Computed values

Q: What does MACE-MPA-0 (machine-learned potential) give for Sc4SiGeO10 (I-4m2)?
A: The formation energy per atom is -3.20 eV per atom.

Task: estimate the optPBE-vdW result for the (100) surface of Pb3S2Se (Immm) (8.4 Å film).
Answer: computed min. direct gap 1.357 eV

Q: What does LDA give for a free-standing 2D crystal of vanadium selenide VSe2 (R3m, #160) (1L)?
A: The electronic density of states near the Fermi level (within about 0.2 eV) is 0.518 states/eV per atom, the spin polarization P close to the Fermi level is -6.55 % and the maximum spin magnetic moment on a single atom is 0.796 μ_B.

Q: What does r²SCAN give for the (11-20) surface of In3GaTe4 (R-3m) (4.3 Å film)?
A: The mean distance to the closest neighbouring atom is 2.902 Å, the slab thickness d between the centres of the outermost atoms is 2.828 Å and the min. internuclear distance is 2.840 Å.